r²SCAN predicts that tetracalcium phosphate (Ca₄O(PO₄)₂) has a shear modulus of 45 GPa and a Young's modulus of 115 GPa.
r²SCAN gives Na₂Mg₃F₈ in R-3m, no. 166 a shear modulus of 27 GPa and a Young's modulus of 70 GPa.
r²SCAN gives CdAl2O(BO3)2 in R32 a shear modulus of 40 GPa and a Young's modulus of 107 GPa.
r2SCAN+rVV10 gives NaRh(SO₄)₂ in C2/m, no. 12 a shear modulus of 37 GPa and a Young's modulus of 91 GPa.